Within r²SCAN ΔSCF on r²SCAN+rVV10 geometries, a surface Zr atom (bonded to 6 O, and to Cl of the adsorbate; 1.1 Å below the adsorbate-free surface's top heavy atom; one of 2 alike) beside intact adsorbed AlCl3 on bare monoclinic-phase ZrO2 (-111) substrate (coverage 0.75 per nm²) (remark: its lab check passed, but had no case like this; at best metastable, as a reacted form is lower; less sure for a transition metal in a compound) is found to have a zirconium 3d5/2 core-electron binding energy shift (ΔCEBE) from the same level in the substrate of 0.15 eV, a ΔBE_initial(Zr 3d5/2) vs. substrate peak of 0.12 eV and a Zr 3d5/2 final-state shift vs. the substrate line of 0.03 eV.